Computed values

## Ag3Te (space group P63/mmc), (0001) slab, 9.5 Å thick layer
HSE06 results
electron work function: 4.2 eV